Computed values

YCu2Si2 [I4/mmm], (100) slab, film 5.9 angstroms in thickness
functional: GGA-PBEsol
E_vac − EF: 4.28 eV

CrAl7 [Fm-3m], neutral Cr-on-Al antisite defect (next to 12 Al), calculated in a cell of 32 atoms
functional: GGA-PBEsol
electronic DOS in a window of about ±0.4 eV centered on the Fermi energy: 0.493 states/eV per atom
spin polarization P close to the Fermi level: -2.04 %
largest on-site spin moment: 2.800 Bohr magnetons

Sr3HfFe2O9 [P-3m1]
functional: GGA-PBEsol
magnetization M: 0.41 μB per atom

AgCu8Se6 [R-3], neutral Cu vacancy (7-fold site), 30-atom cell, from the pure elements
functional: r²SCAN+SOC
remark: doubtful: it includes the strain energy of another functional's geometry
ΔEf: 0.06 eV

Mn2Fe5Co [R3m], (11-20) surface, 4.8 Å film
functional: GGA-PBEsol
remark: doubtful
magnetization M: 1.00 μB per atom

Sc3InAl2N6 [Cm], neutral In-on-Al antisite (5-fold site), 36-atom cell, from the pure elements
functional: LDA
remark: doubtful: it includes the strain energy of another functional's geometry
ΔEf: 2.85 eV

PtPdGe2 [Pmn21]
functional: LAK
remark: doubtful: it includes the strain energy of another functional's geometry
ΔHf: -0.37 eV per atom

Hf6PdSb [Pm-3]
functional: PET-OMat-S (machine-learned potential)
Poisson's ratio from the Hill-averaged bulk and shear moduli: 0.287
polycrystalline P-wave velocity: 3.815 km/s
transverse wave speed cT in a polycrystalline solid: 2.086 km/s
Debye temperature from elastic constants: 251.9 K